Task: estimate the EAM (force field) result for the (100) surface of B19 TiPd (Pmma) (9.1 Å film).
Answer: E$_{surf}$ 1.4 J m⁻²

Task: estimate the r2SCAN meta-GGA result for Cu-site Cd (site 3 of 3) in Ni$_{6}$Cu$_{5}$Al (Immm, orthorhombic) (1 in 15).
Answer: cell length a 3.633 Å, length of lattice vector b 6.820 Å, unit cell dimension c 10.86 Å, average distance from the impurity site to the 12 nearest atoms 2.588 Å and change in cell volume per atom 2.023 %